1. OsSbP (space group Pmn21): PBEsol0 calculated minimum vertical band gap 2.381 eV